1. monoclinic HfO₂ (#14), aluminum at the hafnium position (AlHf), charge 0, spin 1/2, about C1 symmetry, nucleus: O with 1 Al at 1.93 Å and 2 Hf at 2.02 to 2.04 Å, 2.66 Å from the atom with the most spin: HSE06 (remark: a lower, rearranged state exists) smallest-magnitude principal value of the ¹⁷O hyperfine tensor 1.60 MHz, ¹⁷O principal hyperfine coupling constant (middle by magnitude) 1.69 MHz, largest-magnitude principal value of the ¹⁷O hyperfine tensor -10.3 MHz, core correction A1c to the ¹⁷O Fermi-contact hyperfine coupling 3.06 MHz
2. Si, substitutional tantalum atom (TaSi), charge 0, spin 1/2, about D2d symmetry, nucleus: Si with 4 Si at 2.36 Å, 6.66 Å from the atom with the most spin, mean of 8 alike: DD-PBE0 on HSE06 geometries (remark: the isotropic part lacks core polarization) Fermi-contact hyperfine coupling a for silicon-29 -2.03 MHz, b(²⁹Si) (A∥ = a + 2b) -0.05 MHz
3. adsorbed SiH₂F₂ on Ni/Si-terminated NiSi(111): rev-vdW-DF2 F–Si bond length in the adsorbate 1.60 Å, largest Si-H bond length inside the adsorbate 1.49 Å
4. clean Si₀.₅Ge₀.₅(100)-p(2×2) with buckled dimers, surface Ge atom (bonded to H and 3 Si; 0.4 Å below the adsorbate-free surface's top heavy atom) beside reacted HCl (split into Cl (on Si) and H (on Ge)), adsorbed at a surface density of 0.82 × 10¹⁴ per cm²: HSE06 ΔSCF on r2SCAN+rVV10 geometries (remark: one random arrangement of the alloy; a 3p hole stands in for the 3d one; other products may be lower) germanium 3d5/2 ionisation energy referred to the adsorbate-free surface's vacuum level after calibration against a single measured line 34.22 eV, Ge 3d5/2 chemical shift referenced to the substrate's own Ge 3d5/2 line 0.28 eV
5. InGaZnO4 (P2/m), Ga on Zn's site next to a vacancy of In, Ga and Zn ordered in rows, charge -2, on the In site with 6 O at 2.15 to 2.21 Å, atom: O with 1 Zn at 1.88 Å and 2 In at 2.06 Å, 2.4 Å from the defect: HSE06 ΔSCF on r2SCAN geometries (remark: such values missed their lab check) O 1s BE shift referenced to the same crystallographic site in the pristine host -1.63 eV, O 1s XPS chemical shift vs. the mean of all oxygen sites in the defect-free crystal -1.87 eV
6. an isolated pair of neutral Be and P atoms, lowest electronic state found, relative to the separate atoms: scalar-relativistic ωB97M-V (remark: not checked against measurements) interatomic potential at 1.3 Å 5.753 eV, interatomic potential at 1.4 Å 3.081 eV, interatomic potential at 1.5 Å 1.074 eV, interatomic potential at 1.6 Å -0.161 eV, interatomic potential at 1.8 Å -1.170 eV
7. clean RuAl(110), O atom (in C6H15O3Si; bonded to C and Si) of reacted Si(OEt)4 (split into C6H15O3Si (on Al and Ru) and C2H5O (on Al and Ru)), adsorbed at a surface density of 1.00 × 10¹⁴ per cm²: r2SCAN on r2SCAN+rVV10 geometries (remark: other products may be lower; the hole is probably overscreened in this small cell) QTAIM charge of O in the presence of the core hole, including the hole's charge -0.80 e, ΔN_Bader of the adsorbate (core-hole state minus ground state, overestimates charge transfer) 0.69
8. the aqueous cleavage of the Si-Si bond of SiF3-SiH3 (a cluster model of silicon) by HF, 3 further explicit waters, etchant at 1 mol/L, associative path: LC-ωPBE-D3(BJ)/SMD//B3LYP-D4 (remark: this method missed its lab check) G(reactant complex) − G(separated reactants) at 25 °C 24.9 kJ mol⁻¹, free energy of activation from the separated reactants to the first transition state at 25 °C (Si–F bond formation with 2 hydrogen transfers) 31.4 kJ mol⁻¹, free energy ΔG of the reaction intermediate referenced to infinitely separated reactants (adduct, 25 °C) 11.9 kJ mol⁻¹, Gibbs energy of the second transition state relative to the separated reactants (Si-O forms, Si-Si breaks and H transfer, 25 °C) 121.4 kJ/mol, ΔGPC relative to isolated reactants (T = 25 °C) -93.3 kJ mol⁻¹
9. V_O–2H complex near the interface of a-Al₂O₃ on a-InGaZnO₄, 1.2 Å from interface 1 on the amorphous Al₂O₃ side: HISS (remark: one site in one model; includes a wider rearrangement of the stack; a lower structure may be missing; the passivant doesn't stay bonded at the defect; its depth differs with its charge; not checked against measurements) binding energy of 2 H relative to free atoms (positive = bound), in charge state +2 before and after 4.59 eV, binding energy of 2 H relative to free atoms (positive = bound), with the Fermi level at the conduction band minimum of amorphous InGaZnO₄ 4.59 eV
10. O-site vacancy in amorphous quaternary In–Ga–Zn–O, In:Ga:Zn = 3:1:1, structure 8, 168 atoms per cell: HISS + transition-state theory with r2SCAN prefactors (remark: a learned potential made the glass; not checked against measurements) log₁₀(D / cm² s⁻¹) in charge state +2 at 100 °C -26.5, log₁₀(D / cm² s⁻¹) in charge state +2 at 200 °C -21.4, log₁₀(D / cm² s⁻¹) in charge state +2 at 300 °C -18.1, log₁₀(D / cm² s⁻¹) in charge state +2 at 400 °C -15.7
11. Si-terminated hexagonal MoSi₂(10-11) with adsorbed MoI₃: rev-vdW-DF2 (remark: the surface itself rearranges; some starts fell apart, so it may be short-lived) shortest Mo–Si bond length between adsorbate and surface 2.35 Å, shortest Mo-Mo bond length at the adsorbate/surface interface 2.76 Å, shortest I–Si bond length between adsorbate and surface 2.71 Å, shortest I–Mo bond length between adsorbate and surface 2.88 Å, largest Mo-I bond length inside the adsorbate 2.92 Å
12. gas-phase ion-pair formation e⁻ + V(O)Me → VMe⁺ + O⁻ + e⁻: CCSD(T)//ωB97X-D3(BJ) (remark: not checked against measurements; some of this molecule's thresholds have a large triples correction; a structure keeps a stray imaginary mode) reaction threshold energy from thermochemistry at 0 K 12.07 eV
13. bare ruthenium(0001), inhibitor layer of ethanethiol (bound by EtSH → C2H5S* + ½ H2), 1.57 nm² supercell: RPBE//r2SCAN+rVV10 (remark: r2SCAN+rVV10 missed its lab check on layers' densities and losses) saturation coverage, until sites run out or further molecules gain over 1.9 eV less than the first 5.7 molecules per nm²
14. OZn, vacancy-hydrogen pair (V_{Zn}–Hᵢ), charge -1, Cs symmetry, atom: the defect's H, with 1 O as neighbours: r2SCAN (remark: further local modes may be missing) on-site IFC along the stiffest principal axis (rest of the lattice fixed) 42.3 eV/Å², intermediate principal value of the onsite force-constant tensor Φii (all other atoms clamped) 2.66 eV/Å², on-site IFC (softest axis, other atoms fixed) 2.63 eV/Å², harmonic ZPE(H) − ZPE(D) 89 meV
15. aqueous cleavage of the Si-C bond of Si(OH)3-C≡CH (a cluster model of a low-k film, as made or after a plasma) by HF2⁻, 3 additional explicit H₂O, etchant at 1 mol L⁻¹, associative reaction path: ωB97M-V/C-PCM//B3LYP-D4 (remark: this method missed its lab check) G(reactant complex) − G(separated reactants) at 25 °C 2.3 kJ mol⁻¹, Gibbs free energy of the first transition state (Si-F bond formation) relative to the separated reactants at 25 °C 44.1 kJ mol⁻¹, G_rel of the 1st intermediate (adduct, T = 25 °C, referenced to separated reactants) 21.4 kJ mol⁻¹, Gibbs energy of the second transition state relative to the separated reactants (Si-C breaks, 25 °C) 58.3 kJ/mol, ΔG of the second intermediate vs. separated reactants (bond broken, new group bound to the center, 25 °C) 31.0 kJ mol⁻¹, Gibbs energy ΔG of transition state 3 (involving 2 hydrogen transfers) at 25 °C referenced to the reactants at infinite separation 38.2 kJ mol⁻¹
16. θ-Al₂O₃, magnesium at the aluminum position (MgAl), most stable configuration of each charge state: HSE06 (remark: the supercell may bias an open shell's anisotropy; not checked against measurements) ΔE^f (q = 0, hydrostatic, ΔV/V0 = -1.5%) 115 meV, ΔE^f (q = 0, hydrostatic, ΔV/V0 = +1.5%) -117 meV, E_form(ε_biax = -2%) − E_form(ε_biax = 0), (001) plane, q = 0 241 meV, E_form(ε_biax = +2%) − E_form(ε_biax = 0), (001) plane, q = 0 -255 meV, formation energy change ΔE_form of the defect in charge state 0 (uniaxial stress ∥ [100], -1% strain) 25 meV, formation energy change ΔE_form of the defect in charge state 0 (uniaxial stress ∥ [100], +1% strain) -25 meV